compound  system  functional  remark  quadrupole coupling C_Q of ¹⁷O [MHz]
amorphous InGaZnO4  O atom (bonded to 1 In and 2 Ga at 1.85 to 2.19 Å), defect-free, quenched sample 3  HSE06 on r²SCAN geometries  such values missed their lab check; a learned potential made the glass  4.27